According to DFT-r2SCAN, orthorhombic Zn2Mg4Y (No. 65) has an average Bader charge of Y of 1.55 e and an average Bader charge of Zn of -2.31 e.

According to r²SCAN+U+rVV10, Cr2XeF10 (P-1) has an average Bader charge of Cr of 2.32 e, an average Bader charge of Xe of 1.30 e and an average Bader charge of F of -0.59 e.

According to DFT-r2SCAN, orthorhombic Ag3Ni2Y2 (No. 65) has an average Bader charge of Y of 1.64 e, an average Bader charge of Ni of -1.01 e and an average Bader charge of Ag of -0.42 e.

At the DFT-r2SCAN level, orthorhombic Au2LaSrGe2 (No. 44) shows an average Bader charge of Sr of 1.45 e, an average Bader charge of La of 1.66 e, an average Bader charge of Au of -1.06 e and an average Bader charge of Ge of -0.49 e.

At the DFT-r2SCAN level, La3Pt13B2 (P6/mmm) shows an average Bader charge of La of 1.76 e, an average Bader charge of Pt of -0.45 e and an average Bader charge of B of 0.28 e.

At the r²SCAN+rVV10 level, tetragonal Ag2BaSeS (No. 108) shows an average Bader charge of Ag of 0.31 e, an average Bader charge of Ba of 1.45 e, an average Bader charge of Se of -1.11 e and an average Bader charge of S of -0.96 e.

According to DFT-r2SCAN, orthorhombic GaRh5Y5 (No. 63) has an average Bader charge of Y of 1.61 e, an average Bader charge of Rh of -1.61 e and an average Bader charge of Ga of 0.01 e.

At the r²SCAN+rVV10 level, orthorhombic ruthenium tetracarbonyl (No. 72) shows an average Bader charge of Ru of 0.69 e, an average Bader charge of C of 1.00 e and an average Bader charge of O of -1.17 e.

At the DFT-r2SCAN level, SrVTeO6 (P312) shows an average Bader charge of Sr of 1.72 e, an average Bader charge of V of 2.21 e, an average Bader charge of Te of 3.40 e and an average Bader charge of O of -1.22 e.

At the DFT-r2SCAN level, tetragonal GaReGe (No. 107) shows an average Bader charge of Re of -0.41 e, an average Bader charge of Ga of 0.39 e and an average Bader charge of Ge of 0.02 e.

At the r²SCAN+rVV10 level, orthorhombic Sc2TeS2 (No. 71) shows an average Bader charge of Sc of 1.82 e, an average Bader charge of Te of -1.10 e and an average Bader charge of S of -1.27 e.

According to DFT-r2SCAN, tetragonal Cu4Si (No. 87) has an average Bader charge of Cu of -0.01 e and an average Bader charge of Si of 0.05 e.

At the DFT-r2SCAN level, rhombohedral Y2H4Se (No. 166) shows an average Bader charge of Y of 1.96 e, an average Bader charge of H of -0.66 e and an average Bader charge of Se of -1.28 e.

According to DFT-r2SCAN, orthorhombic CuMg4Y (No. 51) has an average Bader charge of Y of 1.28 e, an average Bader charge of Mg of 0.74 e and an average Bader charge of Cu of -3.86 e.

At the DFT-r2SCAN level, orthorhombic IrMg4Ca (No. 51) shows an average Bader charge of Ca of 1.29 e, an average Bader charge of Mg of 0.88 e and an average Bader charge of Ir of -4.82 e.

At the DFT-r2SCAN level, tetragonal Ag9PtPd2 (No. 123) shows an average Bader charge of Pd of -0.22 e, an average Bader charge of Pt of -0.47 e and an average Bader charge of Ag of 0.10 e.

According to DFT-r2SCAN, Rh2CuAl (Fm-3m) has an average Bader charge of Rh of -1.11 e, an average Bader charge of Cu of 0.20 e and an average Bader charge of Al of 2.01 e.

According to DFT-r2SCAN, orthorhombic Pt2NiLa3 (No. 62) has an average Bader charge of La of 1.35 e, an average Bader charge of Ni of -0.64 e and an average Bader charge of Pt of -1.71 e.

According to r²SCAN+rVV10, monoclinic B3S3Br3 (No. 14) has an average Bader charge of B of 1.77 e, an average Bader charge of S of -1.20 e and an average Bader charge of Br of -0.57 e.

At the r²SCAN+rVV10 level, orthorhombic VSnS3 (No. 62) shows an average Bader charge of Sn of 1.21 e, an average Bader charge of V of 1.56 e and an average Bader charge of S of -0.92 e.

According to DFT-r2SCAN, orthorhombic YAsS (No. 62) has an average Bader charge of Y of 1.94 e, an average Bader charge of As of -0.57 e and an average Bader charge of S of -1.37 e.

According to DFT-r2SCAN, tetragonal Ir2KF11 (No. 140) has an average Bader charge of K of 0.94 e, an average Bader charge of Ir of 2.52 e and an average Bader charge of F of -0.54 e.

According to r²SCAN+rVV10, orthorhombic VPtCs2S4 (No. 70) has an average Bader charge of Cs of 0.82 e, an average Bader charge of Pt of 0.01 e, an average Bader charge of V of 1.54 e and an average Bader charge of S of -0.80 e.

According to r²SCAN+U, orthorhombic UY3O7 (No. 63) has an average Bader charge of Y of 2.26 e, an average Bader charge of U of 2.78 e and an average Bader charge of O of -1.37 e.